Calculated properties

| formula | space group | method | remark | ω_max(Γ) [cm⁻¹] |
|---|---|---|---|---|
| orthorhombic AuSn₂ | Pnnm | DFT-HSE06 | without LO-TO splitting | 169 |